* TiGaO (P4/nmm): MACE-MPA-0 (machine-learned potential) elastic constant C11 49.57 GPa, elastic constant C12 71.53 GPa, elastic constant C13 78.03 GPa, elastic constant C33 424.8 GPa, elastic constant C44 4.92 GPa